At the r2SCAN+rVV10 level, HfCl4 adsorbed on a full inhibitor layer of p-toluidine (bound by toluidine + OH* → C7H8N* + H2O; 4.2 per nm²), less one molecule per cell, on amorphous HfO2 with 6.7 OH per 100 Å² of surface (1.19 nm² supercell) (remark: it binds more strongly between the inhibitors; one patch of a glass that a learned potential made) shows a shortest distance from the molecule's Cl to the surface's Hf of 2.67 Å, a shortest hafnium–nitrogen distance, from the molecule to an inhibitor of 2.23 Å, a shortest distance from the molecule's Hf to the surface's O of 2.08 Å, a height of the precursor Hf atom above the topmost heavy atom of the undisturbed layer of -3.6 Å and a net Bader charge of the adsorbed molecule of -0.27 e.